compound & space group & system & functional & remark & segregation energy per C atom from the bulk to the relaxed fracture surface (negative for an embrittler) [eV] & relaxed (W_sep − W_sep,pure)/W_sep,pure [%] & energy per unit cross-sectional area to cleave into two relaxed surfaces [J/m²] \\
\hline
hexagonal aluminum nitride AlN & No. 186 & cleavage fracture on a (10-10) plane decorated with C_N substitutional defects, wurtzite-type, 1 C per 4 planar primitive cells (1.62 at./nm²), electrically neutral cell, fracture through the 1.79 Å gap between atomic planes, Al and N in the outermost layer of each face & r2SCAN+rVV10 on r2SCAN geometries & not checked against measurements; may depend on the slab's thickness & -0.82 & -4.0 & 5.03 \\